DFT results

Compound	Space group	Case	Functional	Theoretical bandgap energy [eV]	measured
NaH6PO6	P212121, orthorhombic	pressurized to 7.5 GPa	DD-r2SCANH	10.73	-
Ba2SnAl	R3m, rhombohedral	at the lattice parameters of Ba2GaAl	WC	0.00	-
Mg3Y3PtCu2	P-62m, hexagonal	pressurized to 2 GPa	OFR2	0.00	-
LiAg2	Fd-3m	-	OFR2	0.00	-
C3H9ClSi	P21/m	at 0.5 GPa	rVV10	5.73	-
CaTeO3	P21/c, monoclinic	-	GW (G0W0@PBEsol)	4.94	-
Mo3W5	Im-3m	-	DFT-HSE06	0.00	-
Ca2Nb2O7	C2/m, monoclinic	under biaxial strain of -1% in the (001) plane	DFT-HSE06	5.69	unstrained Ca2Nb2O7 (phase not stated): band gap = 4.3 eV (powder)
Hf3ZrS8	R-3m, rhombohedral	uniaxial strain ∥ [1-100]: +3.6%	HSE06+D3	1.84	-
CsBi2NbSe6	C2/m	-	DFT-r2SCAN	0.89	-
Ag2CdSnTeS2Se	Cm, monoclinic	uniaxial strain ∥ [010]: +1.2%	DFT-HSE06	0.81	-
Na2BePbP2	P3m1	-1% biaxial strain in the (0001) plane	DFT-HSE06	0.75	-